{"compound": "monoclinic LaPt3B", "space_group": "Pm", "method": "SG4", "density of states within about 0.4 eV of the Fermi level [states/eV per atom]": 0.185}
{"compound": "TaSn2SSe5", "space_group": "P3m1", "system": "Pb substituting for Sn (next to 6 Se), 1 in 8", "method": "rVV10", "density of states within about 0.4 eV of the Fermi level [states/eV per atom]": 0.332}
{"compound": "tetragonal Sc4Ru3In", "space_group": "P4/mmm", "system": "zirconium on the scandium site, site fraction 1/16", "method": "GGA-PBEsol", "density of states within about 0.4 eV of the Fermi level [states/eV per atom]": 0.520}
{"compound": "monoclinic La2WMoC3", "space_group": "Cm", "method": "optPBE-vdW", "density of states within about 0.4 eV of the Fermi level [states/eV per atom]": 0.500}
{"compound": "rhombohedral PdAl4Si", "space_group": "R-3m", "system": "zinc on the aluminum site (4-fold site), site fraction 1/16", "method": "N12", "remark": "doubtful", "density of states within about 0.4 eV of the Fermi level [states/eV per atom]": 0.339}
{"compound": "tetragonal FePdNi2N", "space_group": "P4/mmm", "system": "aluminum on the iron site, site fraction 1/6", "method": "GGA-PBEsol", "density of states within about 0.4 eV of the Fermi level [states/eV per atom]": 0.920, "spin polarisation near the Fermi level [%]": -43.10, "net spin moment of the cell [μB]": 19.26, "largest spin moment on one atom [μB]": 2.597}
{"compound": "PtIn2", "space_group": "Fm-3m", "system": "Si substituting for In, 1 in 16", "method": "GGA-PBEsol", "density of states within about 0.4 eV of the Fermi level [states/eV per atom]": 0.409}
{"compound": "triclinic Sn6Sb2TeSe3", "space_group": "P-1", "system": "neutral vacant tin site (next to 3 Sb and 3 Se), 36-site supercell", "method": "HSE", "remark": "doubtful: the cells may differ in a second way, such as a distortion that only some of them made, so their differences needn't come from the stated change", "density of states within about 0.4 eV of the Fermi level [states/eV per atom]": 0.361}
{"compound": "monoclinic TiMo2Al8", "space_group": "Cm", "system": "magnesium on the titanium site, site fraction 1/5", "method": "GGA-PBEsol", "density of states within about 0.4 eV of the Fermi level [states/eV per atom]": 0.417}
{"compound": "monoclinic Y2RhSi2", "space_group": "C2/m", "system": "platinum on the rhodium site, site fraction 1/6", "method": "GGA-PBEsol", "density of states within about 0.4 eV of the Fermi level [states/eV per atom]": 0.636}
{"compound": "Pt7Cu", "space_group": "Fm-3m", "method": "AM05", "density of states within about 0.4 eV of the Fermi level [states/eV per atom]": 1.206}
{"compound": "tetragonal Ca2RuIr3Si4", "space_group": "P-4m2", "system": "neutral interstitial ruthenium, 40-site supercell", "method": "TASK", "density of states within about 0.4 eV of the Fermi level [states/eV per atom]": 0.350}
{"compound": "rhombohedral PuAl3", "space_group": "R-3m", "system": "indium on the aluminum site (site 1 of 2), 3.7% In doping", "method": "GGA-PBEsol", "remark": "not the ground state", "density of states within about 0.4 eV of the Fermi level [states/eV per atom]": 1.679, "spin polarisation near the Fermi level [%]": 72.71, "net spin moment of the cell [μB]": 48.92, "largest spin moment on one atom [μB]": 4.835}
{"compound": "Hf2TaS3Se3", "space_group": "P3m1", "system": "neutral S-on-Hf antisite (site 1 of 2), 36-atom cell", "method": "optB88-vdW", "density of states within about 0.4 eV of the Fermi level [states/eV per atom]": 0.262}
{"compound": "tetragonal ScAg5", "space_group": "P4/mmm", "method": "r²SCAN", "density of states within about 0.4 eV of the Fermi level [states/eV per atom]": 0.413}
{"compound": "ScSnO2", "space_group": "R-3m", "system": "neutral Sn interstitial, 28-atom cell", "method": "GGA-PBEsol", "density of states within about 0.4 eV of the Fermi level [states/eV per atom]": 0.129}